Calculated properties

Ge(100)-(2×1) with every dimer capped by one OH and one H, the OH groups aligned on one side of the row, reacted SiH2Cl2 (split into Cl2H2OSi (with OH from the slab, with no bond to the surface) and H (on Ge)), adsorbed at an areal density of 0.78/nm²; r2SCAN on r2SCAN+rVV10 geometries (remark: other products may be lower); ΔE_vac relative to the adsorbate-free surface: 0.03 eV